r2SCAN+rVV10//rev-vdW-DF2 run on OC(O)CHCO on the (100) surface of rhodium (remark: the same calculation in rev-vdW-DF2 missed its lab check) finished: ΔEf (vs. H₂O(g), CH₄(g), H₂(g)) = 3.65 eV
rev-vdW-DF2 run on bare Pd(111) substrate, ordered monolayer of the amine C4H11N (R-NH2 → RNH2*, R = butyl), areal density 5.09 nm⁻², 1-molecule supercell (remark: r2SCAN+rVV10's magnetism here may be an artefact) finished: number of gauche defects in the tails = 0 per cell, average number of bonds to the surface = 1 per molecule, adsorbate nitrogen to surface palladium bond length = 2.19 Å
PBEsol on HSE06 geometries run on hexagonal La2O3 (space group P-3m1), Hf on La's site next to N on O's site, charge +1, spin 1/2, on the O site with 6 La at a mean 2.73 Å, about C1 symmetry, nucleus: La with 6 O at 2.35 to 2.75 Å and 1 N at 2.82 Å, 2.82 Å from the atom with the most spin (remark: this charge is never the stable one) finished: Voronoi spin population of the atom = 0.013 electrons
r2SCAN+rVV10 run on α-cristobalite SiO₂(101) with a single-silanol density of 4.9 nm⁻², band of the O-H stretch of hydrogen-bonded OH bonded to Si (one mode per cell) at the reacting site after the step O-HfI3* + NH3 → O-HfI2(NH2)* + HI (earlier: HfI4 binds at O-H and loses I as HI), 1.6 nm² supercell (remark: such values missed their lab check in r2SCAN+rVV10; the product may have lower forms) finished: harm. freq. = 3145 cm^-1, harmonic vibrational frequency upon H-to-D isotopic substitution = 2297 cm^-1